First-principles data

Ag2Ba (space group Cmmm) by LDA (remark: doubtful) → electronic density of states near the Fermi level (within about 0.4 eV) 0.393 states/eV per atom
Se2Ta5 (space group I4/mmm), two-dimensional (2D) nanosheet, 1L by LDA → E_vac − E_F 4.07 eV
Ir2Lu5 (space group C2/c) by PBEsol → E_f -0.65 eV/atom
HfIr6Si4 (space group P-6m2), neutral iridium monovacancy (12-fold site), 33-atom supercell, referenced to the pure elements by r2SCAN → formation energy 1.63 eV